Computed values

Q: What does DD-PBE0 give for oxygen vacancy (V_O) in amorphous indium scandium oxide with In:Sc = 5:1 (remark: a learned potential made the glass; leaves out levels buried in the valence band)?
A: The inter-site standard deviation of the occupied defect-state Kohn-Sham eigenvalue, charge 0 is 0.23 eV.